DFT results

According to HSE06 + transition-state theory with r²SCAN prefactors, V_O in amorphous In-Ga-Zn-O (In:Ga:Zn = 1:1:2 at. ratio) (162-atom supercell, sample 5) (remark: a learned potential made the glass; not checked against measurements) has a common logarithm of the defect's diffusion coefficient in cm² s⁻¹, charge state +2, 100 °C of -18.4, a common logarithm of the defect's diffusion coefficient in cm² s⁻¹, charge state +2, 200 °C of -14.9, a common logarithm of the defect's diffusion coefficient in cm² s⁻¹, charge state +2, 300 °C of -12.6 and a common logarithm of the defect's diffusion coefficient in cm² s⁻¹, charge state +2, 400 °C of -11.0.
According to rev-vdW-DF2//r²SCAN+rVV10, the reaction [C4H7O2]* + Ru(EtCp)2 → EtCp* + [C4H7O2]Ru(EtCp)* (Ru(EtCp)2 = bis(ethylcyclopentadienyl)ruthenium) at a full inhibitor layer of butanoic acid (bound by nPrCOOH → C4H7O2* + ½ H2; 6.3 per nm²), less one molecule per cell, on bare Ru(0001) (1.57 nm² cell) (remark: not checked against measurements; from a constrained structure, not a true saddle) has a ΔETS (vs. separated reactants) of 7.42 eV and an activation barrier relative to the adsorbed state of 7.86 eV.
At the scalar-relativistic Hartree-Fock level, a two-atom system of uncharged Cl and Pt in free space (lowest-energy state found, classical scattering from the repulsive branch, as a function of c.m. collision energy) (remark: not checked against measurements) shows a σm at 100 eV of 4.13 Å², a σm at 300 eV of 2.62 Å², a σm at 1000 eV of 1.44 Å² and a σm at 3000 eV of 0.737 Å².
According to harmonic transition-state theory on RPBE//rev-vdW-DF2, the reaction Ta(NH2)Cp(CO)* → TaCp(NH)(CO)* + H* on N-terminated ε-TaN(10-11) has a 200 °C forward rate constant, log10(k/s⁻¹) of 3.0, a 300 °C forward rate constant, log10(k/s⁻¹) of 4.8, a 400 °C forward rate constant, log10(k/s⁻¹) of 6.1 and a log10 of the reverse rate constant in s⁻¹ at 300 °C, per site at unit coverages of -1.4.
According to r²SCAN-D4//ωB97X-D3(BJ), dissociative ionization of gaseous GeH3Br into GeH3 + Br⁺ + 2 e⁻ by electron impact (remark: not checked against measurements) has a 0 K thermochemical limit for the reaction of 15.29 eV.
At the r²SCAN+rVV10 level, Al0.75Sc0.25N with 16.7% cation-site La doping in the layered-hexagonal (h-BN-type) phase, layers held planar (relaxed lattice parameters and positions (zero stress), one Al28Sc12La8N48 SQS, no configurational averaging) (remark: not checked against measurements) shows an energy relative to the wurtzite phase of 181.8 meV per formula unit.
According to LAK on r²SCAN geometries, an O atom (bonded to 2 Ga and 2 Zn at 1.84 to 2.11 Å) in a-InGaZnO4 obtained at a quenching rate of 270 K ps⁻¹ (pristine structure from quench run 2) (remark: such values missed their lab check; a learned potential made the glass; the sign means little, as η is near 1) has a C_Q(¹⁷O) of -2.38 MHz.
According to harmonic transition-state theory on optB88-vdW//rev-vdW-DF2, the reaction Co(PF3)* → Co* + PF3* on Co/Si-terminated CoSi(100) precovered with 15.4 Si per nm² (simulation cell of 1.17 nm² in the surface plane) (remark: the same calculation in rev-vdW-DF2 missed its lab check on clean surfaces' barriers; the surface itself rearranges; the layer rearranges into a higher form than its reference, and a lower one may exist; the barrier may be too high, as the path starts above the reactants' lowest state) has a 200 °C forward rate constant, log10(k/s⁻¹) of 3.3, a 300 °C forward rate constant, log10(k/s⁻¹) of 5.1, a 400 °C forward rate constant, log10(k/s⁻¹) of 6.3 and a log10 of the reverse rate constant in s⁻¹ at 300 °C, per site at unit coverages of 10.7.
According to rev-vdW-DF2//r²SCAN+rVV10, the reaction BuSH → SBu* + H* (by S-H scission, opening one of the surface's Si-O bonds; BuSH = butanethiol) on amorphous SiO2 with 4.1 Si-CH3 per nm² (1.45 nm² cell) (remark: r2SCAN+rVV10 missed its lab check on barriers; may include the release of crowding strain; one patch of a glass that a learned potential made; the slab may have a lower form) has an activation barrier relative to the adsorbed state of 1.22 eV and a ΔETS (vs. separated reactants) of 0.65 eV.
According to PBEsol on HSE06 geometries, interstitial Pt in diamond cubic Si (Fd-3m) (charge +1, spin 1/2, about C2h symmetry, nucleus: Pt with 6 Si at 2.38 to 2.43 Å, part of the defect, 2.38 Å from the atom with the most spin) (remark: transition-metal guests' couplings missed their lab check; probably depends on the cell's size; much of the isotropic part may be the PAW potential's error; the orbital term is left out, and may be large) has an isotropic ¹⁹⁵Pt hyperfine coupling constant A_iso of -114 MHz.
According to scalar-relativistic ωB97M-V, a two-atom system of uncharged Ga and I in free space (lowest electronic state found, relative to the separated-atom limit) (remark: not checked against measurements) has an interatomic potential at 1.3 Å of 49.34 eV, an interatomic potential at 1.4 Å of 32.37 eV, an interatomic potential at 1.5 Å of 20.85 eV, an interatomic potential at 1.6 Å of 12.91 eV, an interatomic potential at 1.8 Å of 3.622 eV and an interatomic potential at 2 Å of -0.773 eV.
According to transition-state theory on PBE0-D3(BJ), the gas-phase reaction Y(OEt)3 → YH(OEt)2 + MeCHO (remark: not checked against measurements; the saddle lies below the separated products) has a log10 k_uni (s⁻¹) in the high-pressure limit at 200 °C of -8.3, a log10 k_uni (s⁻¹) in the high-pressure limit at 300 °C of -3.5 and a log10 k_uni (s⁻¹) in the high-pressure limit at 400 °C of -0.1.
At the LAK on r²SCAN geometries level, Te-doped Si3Ge (P-4m2, 2.08% of Si sites substituted, 7.5×10²⁰ cm⁻³) (ordered alloy, periodic array of neutral dopants, site beside 2 Si and 2 Ge, at the undoped r2SCAN lattice, site symmetry mm2, no spin-orbit coupling) (remark: not checked against measurements; another form is close in energy, and other methods may prefer it) shows a number of conduction electrons per impurity atom of 2.
According to transition-state theory on r²SCAN+rVV10 (no better than guessing on published processes), the initial uptake of Mo(CO)6 after the inhibitor acetic acid (100 Pa; a layer with a one-molecule gap in each cell wherever it stays) on bare W(110) versus amorphous Si3N4 with 4.3 NH2 and 4.3 NH per nm² (precursor at 10 Pa) (remark: this method missed its lab check on sticking probabilities; first steps on ideal surfaces, not a film's selectivity; one patch of a glass that a learned potential made; the slab has a lower form; this approach missed its lab check on selectivity; uptake on W(110) may be too low) has a log10 of the uptake selectivity for W(110) over Si3N4 (ratio of rates) at 150 °C of -15.2, a log10 of the uptake selectivity for W(110) over Si3N4 (ratio of rates) at 250 °C of -12.9 and a log10 of the uptake selectivity for W(110) over Si3N4 (ratio of rates) at 350 °C of -11.2.
At the HSE06 hybrid DFT level, the C_Ba defect in rhombohedral BaTiO3 shows a nearest-neighbour distance dNN of C (neighbour: O), charge +2 of 1.27 Å, a carbon displacement from the lattice site in the +2 charge state of 1.77 Å, a nearest-neighbour distance dNN of C (neighbour: O), charge +1 of 1.27 Å, a carbon displacement from the lattice site in the +1 charge state of 1.75 Å, a nearest-neighbour distance dNN of C (neighbour: O), charge 0 of 1.35 Å and a carbon displacement from the lattice site in the 0 charge state of 1.36 Å.
According to DFT (PBEsol), Ir on Cu(100) in pseudomorphic registry (remark: the same calculation in r2SCAN+rVV10 missed its lab check on wetting) has a ΔEf (ML 1) per atom vs. unstrained bulk metal, negative for wetting of 0.81 eV, an energy change per atom on transferring metal from its unstrained bulk to monolayer 2 of 0.41 eV, an energy change per atom on transferring metal from its unstrained bulk to monolayer 3 of 0.33 eV, a γ(1 ML/substrate) − γ(bare substrate), with μ_metal = E_bulk of 2.05 J/m^2, an adsorption energy per atom of the first monolayer, free-atom reference (positive = exothermic) of 7.56 eV and a ΔE_bury per atom (first ML beneath one substrate layer) of -0.19 eV.
According to harmonic transition-state theory on r²SCAN+rVV10//rev-vdW-DF2, the reaction COH* → OH* + C* on Sc/Si-terminated ScSi(010) (axes c < a < b) (remark: the same calculation in rev-vdW-DF2 missed its lab check on barriers; the program warned about an electronic state; no saddle, as the path falls straight to the products) has a 200 °C forward rate constant, log10(k/s⁻¹) of 12.4, a 300 °C forward rate constant, log10(k/s⁻¹) of 12.4 and a 400 °C forward rate constant, log10(k/s⁻¹) of 12.5.
At the ωB97M-V//ωB97X-D3(BJ) level, the gas-phase dissociation InCl2(Me-amd)⁺ → InCl(Me-amd)⁺ + Cl (Me-amd: N,N'-dimethylacetamidinato) (remark: not checked against measurements) shows an energy of dissociation at 0 K of 2.34 eV.
According to r²SCAN+rVV10, the reaction O-H* + Hf(NMe2)4 → O-Hf(NMe2)3* + HNMe2 (Hf(NMe2)4 = tetrakis(dimethylamido)hafnium) at a full inhibitor layer of aniline (bound by aniline + OH* → C6H6N* + H2O; 2.3 per nm²) on hydroxylated m-ZrO2(-111) with 4.5 bridging OH/nm² (lateral cell area: 1.33 nm²) (remark: not checked against measurements; the top may be a constrained point on the way into the layer) has a ΔETS (vs. separated reactants) of -0.63 eV and a transition-state destabilization by the inhibitor (positive if raised), inhibited minus uninhibited surface at their respective best sites of 1.85 eV.
At the ωB97M(2)//PBE0-D3(BJ) level, the gas-phase reaction [AlMe2(OH)]2 → 2 AlMe2(OH) (remark: not checked against measurements) shows a reaction enthalpy for dissociation at 298 K of 226.4 kJ/mol.
According to r²SCAN-D4/SMD//B3LYP-D4, the aqueous cleavage of the Si-O bond of Si(OH)3-OH by HF with H3PO4 (3 further explicit waters, etchant at 1 mol/L, its parts already together, associative path) (remark: this method missed its lab check) has a complexation free energy at 25 °C (reactant complex minus separated reactants) of 11.6 kJ/mol, an activation free energy ΔG‡ from the isolated reactants to TS1 at 25 °C (H transfer with formation of the Si-F bond) of 48.5 kJ/mol, a ΔG of the first intermediate (adduct) vs. separated reactants at 25 °C of 22.1 kJ/mol, a free energy of intermediate 2 (an adduct) with respect to the isolated reactants at 25 °C of 14.8 kJ/mol, a G(TS3, Si-O breaking) − ΣG(isolated reactants) at 25 °C of 22.7 kJ/mol and a product-complex free energy at 25 °C, referenced to the free reactants of -9.8 kJ/mol.
At the rev-vdW-DF2 level, single Zn atom on unsupported 1H-phase TaS2 monolayer with one substitutional O at an upper-face S site (adsorbed from above) (remark: the same calculation in r2SCAN+rVV10 missed its lab check) shows a z (mid-plane of the sheet = 0) of 2.57 Å.
At the r²SCAN with a full core hole level, an O atom (neighbours Ga at 1.85 Å (which has 4 O), Zn at 1.94 Å (4 O), In at 2.06 Å (5 O)) in amorphous In-Ga-Zn oxide (In:Ga:Zn = 3:1:2) (defect-free, quenched sample 3, 1 eV broadening, energy scale calibrated to ZnO's measured peak) (remark: such values missed their lab check; a learned potential made the glass) shows a photon energy at which the O K-edge absorption cross section first reaches 0.25 Mb of 532.18 eV, a centroid energy of the O K-edge absorption spectrum between 528 and 548 eV of 538.57 eV, an O K-edge NEXAFS peak position (1st of 3) of 534.3 eV, an O K-edge absorption peak energy (2nd of 3 peaks) of 536.7 eV and an energy of the 3rd of 3 absorption maxima at the oxygen K edge of 542.4 eV.
According to HSE06-D3(BJ)//r²SCAN+rVV10, the reaction N-MoF5* + N2H4 → N-MoF4(NHNH2)* + HF (co-reactant's ligand exchange; following N-H* + MoF6 → N-MoF5* + HF; the grafted Mo is bonded to one N of the surface; one surface proton has also moved) on β-Si3N4(0001) with 6.0 NH2 and 6.0 NH per nm² (1.50 nm² cell) (remark: r2SCAN+rVV10 missed its lab check on barriers; a higher saddle may lie on the way; the saddle covers only a later part of the step) has an Ea from the adsorbed state of 0.48 eV, a relative energy of the transition state (zero = separated reactants) of -0.09 eV, a reverse activation barrier measured from the adsorbed final state of 0.53 eV and an effective energy barrier including the desorption step (largest climb from any state to any later state) of 0.67 eV.
At the ωB97M(2)//PBE0-D3(BJ) level, the gas-phase reaction Sn(OMe)4 + H2O → Sn(OH)(OMe)3 + MeOH (remark: not checked against measurements) shows a reaction enthalpy at 298 K of -1.1 kJ/mol.
At the B2GP-PLYP-D3(BJ)//ωB97X-D3(BJ) level, gaseous Zr(OMe)3(SMe) (name: (methanethiolato)trimethoxozirconium) (remark: not checked against measurements; the ion is at best metastable; a dipole-bound anion wouldn't show in this basis) shows an adiabatic electron affinity (AEA) of -0.20 eV.
According to RPBE//r²SCAN+rVV10, the reaction APTES → Si(OEt)2(C3H8N)* + OEt* (APTES = (3-aminopropyl)triethoxysilane) on bare TiN(100) (1.16 nm² cell) (remark: not checked against measurements; the product is barely a minimum) has a reaction energy from the separated reactants to the adsorbed products of 0.87 eV.
At the a collision-limit estimate on PBE0-D3(BJ) level, the gas-phase reaction Ti(NCO)4 → Ti(NCO)3 + NCO (remark: not checked against measurements) shows a maximum possible log10 k∞ at 200 °C, k∞ in s⁻¹ of -24.5, a maximum possible log10 k∞ at 300 °C, k∞ in s⁻¹ of -16.8 and a maximum possible log10 k∞ at 400 °C, k∞ in s⁻¹ of -11.4.
According to transition-state theory on RPBE//r²SCAN+rVV10, the etch step Cl2(g) → Cl (on 1 Mg) + Cl (on 1 O) (Cl2 breaking its Cl-Cl bond) on bare (100)-oriented MgO substrate (periodic slab with a lateral area of 1.41 nm²) (remark: not checked against measurements; a lower path may exist) has a log10 of the reaction rate per free site in s⁻¹ from the gas phase at 1 Torr and 250 °C of -5.7, a log10 of the reaction rate per free site in s⁻¹ from the gas phase at 1 Torr and 600 °C of -2.3, a log10 of the rate constant in s⁻¹ for passage from the adsorbed state through the TS at 25 °C of -6.0, a log10 of the rate constant in s⁻¹ for passage from the adsorbed state through the TS at 250 °C of 1.9 and a log10 of the rate constant in s⁻¹ for passage from the adsorbed state through the TS at 600 °C of 6.1.
According to LAK on r²SCAN geometries, InP (F-43m) with O on 1.56% of the P sites (3.1×10²⁰ cm⁻³) (periodic array of neutral dopants, at the undoped r2SCAN+rVV10 lattice, no spin-orbit coupling) (remark: not checked against measurements) has a calculated host Eg without dopants of 1.606 eV.
At the r2SCAN meta-GGA level, the C_i defect in monoclinic Ga2O3 (spin-polarized, total moment 0 μB at charge state +2 and 1 μB at charge state +1) (remark: one charge is never the lowest (negative U)) shows a configuration-coordinate difference ΔQ between the q = +2 and q = +1 equilibrium geometries of 2.43 amu^½ Å and a maximum displacement of any atom between the q = +2 and q = +1 geometries of 0.21 Å.
At the RPBE ΔSCF on r²SCAN+rVV10 geometries level, a surface Rh atom (bonded to 9 Rh, and to Mo of the adsorbate; 0.1 Å above the adsorbate-free surface's top heavy atom) beside the adsorbed product of the step MoF6 → MoF5* + F* on bare Rh(111) slab (adsorbed at an areal density of 1.01/nm²) (remark: its lab check passed, but had no case like this; the product may have lower forms) shows a BE(Rh 3d5/2) relative to the Fermi edge with single-line experimental calibration of 307.59 eV and a ΔEB(Rh 3d5/2) relative to the substrate line of 0.37 eV.